AlCu₄CoRu₂ (R3m, #160), Pd substituting for Ru (next to 3 Al, 1 Co, 7 Cu and 3 Ru), 1 out of 8 / DFT (LDA) / DOS within ~0.4 eV of EF 0.784 states/eV per atom / spin polarization ratio near the Fermi energy -16.83 % / total spin moment ms of the cell 8.2 Bohr magnetons / largest atomic spin magnetic moment 1.532 Bohr magnetons
MgCrPd6 (P4/mmm), neutral Pd vacancy (next to 4 Cr and 8 Pd), 32-atom cell, from the pure elements / PET-OMat-S (machine-learned potential) / formation energy E_f 1.41 eV